First-principles data

- amorphous Al<sub>2</sub>O<sub>3</sub> with 7.2 OH groups/nm², surface O atom (bonded to 3 Al, and to Hf of the adsorbate; 1.7 Å below the adsorbate-free surface's top heavy atom) beside intact adsorbed HfBr4, adsorption density 0.90 nm⁻²: r²SCAN+rVV10 (remark: one small patch, and a learned potential made the glass; the surface is metastable, as it has a lower form; a bond of the surface opens) length of the shortest oxygen–aluminum bond 1.86 Å, longest O–Al bond 1.98 Å, surface–adsorbate O–Hf bond length 2.35 Å